Simulation summary

Experiment gives SiS2 (Ibam) a formation enthalpy of -250.6 kJ/mol (298 K).
Task: estimate the r2SCAN result for silicon disulfide (SiS2) (P-4m2, tetragonal).
Answer: formation enthalpy -0.68 eV/atom

Task: estimate the r2SCAN result for LiMgF3 (R3c).
Answer: formation enthalpy -3.56 eV/atom

Q: What does r2SCAN+rVV10 give for Zn2(SeO3)Cl2 (Pccn, orthorhombic)?
A: The formation enthalpy is -1.31 eV/atom.

Task: estimate the r2SCAN result for YGe3 (Cmcm, orthorhombic).
Answer: formation enthalpy -0.47 eV/atom

Task: estimate the PBE result for CaRh3CdSn (P3m1).
Answer: formation enthalpy -0.40 eV/atom

Q: What does r2SCAN give for jadeite-type NaAlGe2O6 (C2/c)?
A: The formation enthalpy is -2.25 eV/atom.

Q: What does PBE give for HfZrN (R3m)?
A: The formation enthalpy is -1.15 eV/atom.

Q: What does r2SCAN give for TiRuP (P-62m, hexagonal)?
A: The formation enthalpy is -1.10 eV/atom.

Q: What does r2SCAN+rVV10 give for KAcPo2 (I41/amd, tetragonal)?
A: The formation enthalpy is -1.46 eV/atom.

Q: What does r2SCAN give for tantalum dihydride (TaH2) (R3m, rhombohedral)?
A: The formation enthalpy is -0.14 eV/atom.

Task: estimate the r2SCAN+rVV10 result for PdSiSe (Pca21, orthorhombic).
Answer: formation enthalpy -0.48 eV/atom

Q: What does r2SCAN+rVV10 give for BaGe2Te2F2 (R3m, rhombohedral)?
A: The formation enthalpy is -1.71 eV/atom.

Q: What does HSE06+D3 give for cadmium phosphorus triselenide (Cd2P2Se6) (R-3, rhombohedral)?
A: The formation enthalpy is -0.40 eV/atom.

Q: What does r2SCAN give for WRe (Pm-3m, cubic)?
A: The formation enthalpy is 0.06 eV/atom.

Q: What does r2SCAN give for RbAu3Ga2 (Pnma, orthorhombic)?
A: The formation enthalpy is -0.36 eV/atom.

Q: What does r2SCAN+rVV10 give for AgAlGeSe4 (I-4, tetragonal)?
A: The formation enthalpy is -0.54 eV/atom.